{"compound": "H-type lanthanum disilicate", "method": "HSE06 hybrid DFT", "static permittivity": 14.5}
{"compound": "GaCrSiO5", "space_group": "Pnma", "method": "r2SCAN, with HSE06's ε∞", "static permittivity": 8.0}